crystal	symmetry	case	theory	largest single-site spin moment (m_max) [Bohr magnetons]	strain-induced change in total energy [meV/atom]	avg. in-plane stress (+ = tension) [GPa]
AgInMn2Te4	I-42m, tetragonal	under biaxial strain of +1.5% in the (001) plane, other dimensions fixed	r2SCAN	4.494	3.861	1.228